When the (10-10) surface of Hf5Pt19 (space group P-62m) is calculated with r²SCAN, the surface energy γ is 2.1 J/m2.

When the (01-11) surface of Be2ThN2 (space group P-3m1) is calculated with r²SCAN, the surface energy γ is 1.0 J/m2.

When the (001) surface of marcasite-type RuAs2 (space group Pnnm) is calculated with r²SCAN+rVV10, the surface energy γ is 1.9 J/m2.

When LaAlF6 (space group R-3) is calculated with HSE, the calculated smallest direct band-gap energy Eg,dir is 9.17 eV.

When Li4TeI2 (space group R-3m) is calculated with r²SCAN+rVV10, the calculated smallest direct band-gap energy Eg,dir is 4.20 eV.

When LiUTe2 (space group P-3m1) is calculated with r²SCAN+rVV10, the elongation of the Wulff shape is 1, the flatness of the Wulff polyhedron is 1.4, the Wulff-averaged surface energy is 0.57 J/m2, the formation energy ΔEf for a 5 nm crystallite is -0.969 eV per atom and the A({0001})/A_total from the Wulff construction is 14 %.

When SrAl2S4 (space group P2_1/c) is calculated with HSE, the calculated band gap Eg is 4.2 eV.

We ran RPBE on Cu/Ru(0001), 160 °C, 100 Pa and found that its lowest second-layer exchange energy is 1.46 eV and its O + H reaction barrier is 1.18 eV.

We ran our DFT code (PBE) on NbN/AlN (11 ML)/GaN at −0.5% strain with In in plane 4 of the channel (remark: planes in order from the GaN) and found that its two-dimensional carrier density n2D is 29.3 10¹²/cm², its φb,mean is 1.62 eV, its smallest buckling of any nitride plane is 0.58 angstrom, its depth of the confined electron gas is 7.86 angstrom and its energy difference between subbands is 1.04 eV.

Experimentally, BaSe (Fm-3m) has a density of 5.02 g/cm³ (B1) and a cohesive energy of 191 kcal/mol, or 4.14 eV per atom (298 K). We ran r²SCAN+rVV10 on NaCl-type BaSe and found that its mass per unit volume is 4.98 g cm⁻³, its energy above the convex hull of competing phases is -340 meV/atom and its cohesive energy Ec is 4.86 eV per atom.

When KIr2P2 (space group I4/mmm) is calculated with r²SCAN, the atomic volume is 20 Å3/atom.

We ran r²SCAN on Si: the Si(001) surface with 1 Br, 1 P and 1 Si added, structure 0e2a53 and found that its relative energy (starting structure = 0) is -1.30 eV.

When aluminum-doped 4H-SiC with a doping concentration of 10^16.7 cm⁻³, grown at 2175 °C, an anion share of 1 and a hydrogen pressure of 10^−1 bar is calculated with VASP (PBEsol) (remark: hydrogen from H2 or its compound with the anion, whichever gives it the lower chemical potential), the log10 p (cm^-3) is 16.50, the acceptor ionisation energy is 0.160 eV and the supersaturation (μ − μ_sat) is -2.44 eV.

We ran r²SCAN+rVV10 on CuTcO4 (space group P-43m) and found that its atomic volume is 13 Å3/atom.

We ran rev-vdW-DF2 on SrSeO3 (space group P2_1/m) and found that its net magnetization is 0.0 μB per atom.

When Na3BO3 (space group P6_3/m) is calculated with r²SCAN, the enthalpy of formation is -2.1 eV per atom.

When TcO2 (space group P4_2/mnm) is calculated with r²SCAN, the maximum atomic magnetic moment μ_max is 1.58 μ_B, the spontaneous magnetization is 0.00 T and the energy change from FM to the most stable non-FM ordering is -222 meV per magnetic atom.

When SrCu2GeS4 (space group I222) is calculated with r²SCAN, the net magnetization is 0.0 μB per atom.

When AcPtSi (space group I4_1md) (pair: Pt Si) is calculated with PET-MAD, in a cluster expansion on structures that the potential relaxed and DFT didn't, the order–disorder Tc (MLIP cluster expansion) is 1730 K, the complete disordering temperature (MLIP-based cluster expansion) is 1790 K, the antisite concentration at 1000 K from a cluster expansion fitted to a machine-learned potential is 0.1 % and the energy of ordering from the cluster expansion of a machine-learned force field is 113 meV/atom.

We ran r²SCAN+rVV10 on BaRuO5 (space group R32) and found that its net magnetization is 0.0 μB per atom.

When TbAl3 (space group Pm-3m) is calculated with r²SCAN, the atomic volume is 19 Å3/atom.

When the (110) surface of LiTe2O4Cl (space group P4/mmm) is calculated with r²SCAN+rVV10, the semilocal ionization energy is 6.46 eV and the CBM depth below vacuum (semi-local functional) is 5.89 eV.

We ran r²SCAN+rVV10 on the (001) surface of Cs2Pt3Ge2Si2 (space group I222) and found that its work function Φ is 1.3 eV.

We ran r²SCAN on Nd2Ni3IrP4(001) (space group P-4m2) (remark: on the Nd side of (001), nearest to Nd) and found that its E_ads(dissociated CH4, adjacent fragments, r2SCAN) is -0.03 eV.